MEAM (force field) predicts that Ti3Pt4 (I4/mmm, no. 139) (under uniaxial strain of -1.6% in the [100] direction) has a lowest optical phonon at the zone centre (negative if imaginary) of 83.13 cm⁻¹.